DFT results

free-standing 2H-MoS₂ monolayer with Cl at the S site was studied in rev-vdW-DF2 (remark: such values missed their lab check), where its (1+/0) donor level above the valence band equals 1.16 eV, its (1+/0) donor level below the conduction band equals 0.57 eV, its ε(+1/0) − E_vac equals -5.00 eV, its (0/1−) acceptor level above the valence band equals 1.99 eV, its (0/1−) acceptor level below the conduction band equals -0.26 eV and its ε(0/-1) − E_vac equals -4.17 eV.

Within DD-RSH-CAM, S at the N position in h-boron nitride (space group P6₃/mmc, No. 194) (remark: this method missed its lab check) is found to have a (1+/0) donor level above the valence band of 4.85 eV, a (1+/0) donor level below the conduction band of 1.88 eV, a (0/1−) acceptor level above the valence band of 5.25 eV and a (0/1−) acceptor level below the conduction band of 1.48 eV. In experiments on BN (cubic, F-43m), the defect level below the conduction band is 0.32 eV (single crystal, for S, donor, activation energy).

Si at the Ca position in fluorite calcium fluoride was studied in r2SCAN with HSE06 band edges (remark: a charge may not be stable; an unsure finite-size correction; the host's gap may be too narrow), where its (3−/4−) transition level above the valence band equals 9.19 eV and its (3−/4−) transition level below the conduction band equals 0.26 eV.

A H interstitial paired with a H interstitial in beta-silicon nitride (most stable geometry for each charge state) was studied in r²SCAN (remark: the pair may not be bound; not checked against measurements), where its (0/2−) transition level above the valence band equals 4.45 eV, its shift per unit pressure of the (0/-2) defect level measured from the valence band edge, E_T − E_V equals 22 meV/GPa and its d[E_C − ε(0/-2)]/dP equals -8 meV/GPa.